{"formula": "monoclinic HfO2 (P21/c) alloyed with Ce at 6.25% of the metal sites", "case": "+2% biaxial strain relative to the polar phase's (001) plane, lowest-energy orientation for this phase, one Hf30Ce2O64 SQS cell", "xc": "r²SCAN+rVV10", "mean Bader charge of Ce [e]": 2.41, "mean Bader charge of Hf [e]": 2.72, "mean Bader charge of O [e]": -1.35}
{"formula": "C", "sg": "Fd-3m", "case": "under a constant hydrostatic pressure of 4 GPa, in tension along [100], other stresses relaxed, stress and strain counted from the hydrostatic state", "xc": "r2SCAN meta-GGA", "transverse strain (perpendicular to the load and to [010], at 15% tensile strain) [%]": -0.4, "transverse strain (perpendicular to the load and to [010], at 17.5% tensile strain) [%]": -0.3, "transverse strain (perpendicular to the load and to [010], at 20% tensile strain) [%]": 0.0, "transverse strain (perpendicular to the load and to [010], at 22.5% tensile strain) [%]": 0.2, "transverse strain (perpendicular to the load and to [010], at 25% tensile strain) [%]": 0.5, "transverse strain (perpendicular to the load and to [010], at 27.5% tensile strain) [%]": 0.8}
{"formula": "am-InGaZnO4", "case": "O atom (bonded to 2 In and 1 Ga; 3.35 Å from the defect) at interstitial H (charge -1; as a hydroxyl; nearest metals Zn at 2.6 Å, Ga at 2.7 Å, In at 2.7 Å, Zn at 2.8 Å and Ga at 2.8 Å)", "xc": "LAK on r²SCAN geometries", "remark": "such values missed their lab check; a learned potential made the glass; metals trap two of the electrons, and in HSE06 such forms are almost never as stable as charge +1", "quadrupole coupling C_Q of ¹⁷O [MHz]": 4.48}
{"formula": "the aqueous cleavage of the Si-Si bond of Si(OH)3-SiH3 (a cluster model of silicon) by F⁻", "case": "1 further explicit water, etchant at 1 mol/L, associative path", "xc": "ωB97M-V/SMD//B3LYP-D4", "remark": "this method missed its lab check; with so few waters the separated reactants lie too high, so the etchant seems too reactive", "Gibbs energy barrier at 25 °C (largest rise from the reactants or any minimum reached first) [kJ/mol]": 15.8, "log10 of the Eyring rate per bond in s⁻¹ (25 °C, 1 mol/L of etchant)": 10.0}
{"formula": "amorphous In-Zn mixed oxide with a molar In-to-Zn ratio of 1:3", "case": "In atom (with a share of the trapped electrons; neighbours O at 2.12, 2.14, 2.27 and 2.38 Å; nearest metal Zn at 2.61 Å; 5.52 Å from the defect) at interstitial H (charge -1; as a hydroxyl; nearest metals In at 2.3 Å, Zn at 2.4 Å, Zn at 2.6 Å, In at 2.7 Å and Zn at 2.7 Å)", "xc": "LAK ΔSCF on r²SCAN geometries", "remark": "not checked against measurements; a learned potential made the glass; it may ionize in a larger cell; metals trap two of the electrons, and in HSE06 such forms are almost never as stable as charge +1; without the cell's charged background, about 0.2 eV higher per unit of positive charge", "core-level In 3d binding-energy shift (relative to its element's mean in the defect-free film) [eV]": -0.90}
{"formula": "trimethylaluminum (TMA) adsorbed on clean Cu(111)", "case": "adsorbed as the whole molecule, 1.14 per square nanometre", "xc": "r²SCAN+rVV10", "shortest bond from adsorbate Al to surface Cu [Å]": 2.52, "shortest bond from adsorbate C to surface Cu [Å]": 2.18, "largest change in Al-C bond length on adsorption [Å]": 0.171, "largest change in C-H bond length on adsorption [Å]": 0.016}
{"formula": "one Ne atom on free-standing pristine monolayer 1T-PtSe2", "xc": "RPBE-D3(0) on r²SCAN+rVV10 geometries", "remark": "r2SCAN+rVV10 missed its lab check on the few such cases measured; bonds of the sheet break open; may not be converged; partly strain, at r2SCAN+rVV10's lattice constant", "energy relative to the free gas (at the transition state for passing through) [eV]": 5.71, "barrier to pass through the sheet from its physisorption well [eV]": 5.74}
{"formula": "CH3CHCH adsorbed on the Ru(10-15) surface", "xc": "RPBE//rev-vdW-DF2", "remark": "the same calculation in rev-vdW-DF2 missed its lab check", "formation energy (against CH4(g) and H2(g)) [eV]": 2.97}